First-principles data

Compound, Space group, Case, Theory, Remark, Result
MoWSTe3, "P2_1/m, no. 11", -, LDA, -, volume 23 Å^3/atom
Ge2Si5C5Sn2, "R3m, no. 160", "In-for-Ge substitution (site 2 of 2), 1 in 6", PBEsol, doubtful: it relaxed to a cell whose proportions differ from the given one's by over 8%, density of states within about 0.4 eV of the Fermi energy 0.179 states/eV per atom
AuCuNi5Ir, "Immm, no. 71", -, LDA, -, calculated band-gap energy 0.0 eV
Pd6VTa, "P4/mmm, no. 123", -, PBEsol, "doubtful: the average over energy may be far from the value at the Fermi level itself, and can even change the other way", spin polarization ratio near the Fermi energy 80.55 %